Within a dielectric-dependent hybrid + SOC, the SrSnO3–BaZrxGe1−xO3 (x = 0.5) heterointerface, coherently strained to (001)-oriented GdScO3 is found to have a VBO (SrSnO3 − BaZr0.5Ge0.5O3) of -0.333 eV, a calculated bandgap of SrSnO3 of 4.499 eV and a calculated bandgap of BaZr0.5Ge0.5O3 of 6.153 eV.
NiGe(001)/hexagonal GaN(11-20) was studied in r2SCAN+rVV10 (remark: this method failed a lab check: work of separation), where its ideal work of separation equals 2.00 J m-2.
the Si0.8In0.2O1.16N0.5/4H-SiC interface was studied in r2SCAN with hybrid band edges (remark: a learned potential made the glass), where its hole injection barrier equals 1.432 eV.
tungsten substitution for nickel at the NiGe(101)/Ge(111) interface (at a coverage of 1.79 × 10¹⁴ atoms cm⁻²) was studied in hybrid DFT (HSE06) (remark: an idealized interface; the same calculation in r2SCAN failed its lab check), where its barrier height for electrons (ΦB,n) equals 0.59 eV and its valence-band Schottky barrier equals 0.16 eV.
Cu2HgSiTe4(001)/AlAs(100) was studied in r2SCAN+rVV10, where its ideal work of separation equals 0.48 J m-2, its minimum interfacial distance equals 2.38 Å and its interface dipole Δ equals -0.51 eV.
Within r2SCAN+rVV10, TmMg(111)/Ba5Sb4(201) (remark: this method failed a lab check: work of separation) is found to have an ideal work of separation of 1.60 J m-2.
Within r2SCAN+rVV10, the In(101)/VC(110) (rock salt structure) interface is found to have an interface distance d_int of 2.03 Å.
NbB(010)/hexagonal CdS(10-10) was studied in r2SCAN+rVV10, where its minimum interfacial distance equals 2.46 Å and its interface dipole Δ equals -0.28 eV.